Computed values

| crystal | system | theory | remark | result |
|---|---|---|---|---|
| hydroxylated anatase TiO₂ (001) facet with 4.7 singly coordinated OH groups per nm² | C atom (bonded to 2 O and C) of intact adsorbed EtCOOH, surface coverage 0.78 nm⁻² | r2SCAN on r2SCAN+rVV10 geometries | the real surface's full reconstruction is left out; less sure, as electrons probably drifted into a level that the hole pulls down | Bader charge of C with the core hole (hole charge included) 0.49 e; adsorbate's uptake of Bader electrons in response to core ionisation (overstates the charge transfer) 0.23 |
| dried a-SiO₂ with strained, exposed Si atoms and 1.4 free OH groups per nm² | C atom (bonded to 2 H and 2 C; C-C 1.52 to 1.54 Å) of intact adsorbed (benzene)(1,3-cyclohexadiene)ruthenium, surface coverage 0.69 nm⁻² | r2SCAN on r2SCAN+rVV10 geometries | one small patch, and a learned potential made the glass; the surface is metastable, as it has a lower form | ground-state partial charge on C from Bader analysis 0.02 e; Bader charge of C with the core hole (hole charge included) -1.05 e; adsorbate's uptake of Bader electrons in response to core ionisation (overstates the charge transfer) 0.09 |
| clean (100)-oriented TiN surface | C atom (in C2H6N; bonded to 3 H and N; one of 2 alike) of the adsorbed product of the step ZrCp(NMe2)3 → Zr(C5H5)(NMe2)2* + NMe2*, surface coverage 0.86 nm⁻² | r2SCAN on r2SCAN+rVV10 geometries | the program warned about the relaxation's electronic state; the product may have lower forms; the hole is probably overscreened in this small cell | Bader charge of C with the core hole (hole charge included) -0.75 e; adsorbate's uptake of Bader electrons in response to core ionisation (overstates the charge transfer) 0.61 |